A neutral Pt vacancy in L12 Pt3Sn [Pm-3m] was studied in r2SCAN with the RPA's correction, where its Pt vacancy formation energy with RPA correction equals 0.97 eV. Within r2SCAN with the RPA's correction, a neutral vacancy on the platinum sublattice (V_Pt) in Pt5TiGe [P4/mmm] is found to have a Pt vacancy formation energy with RPA correction of 1.91 eV. A neutral Pt vacancy in TaPt2 [Immm] was studied in r2SCAN with the RPA's correction, where its Pt vacancy formation energy with RPA correction equals 2.86 eV.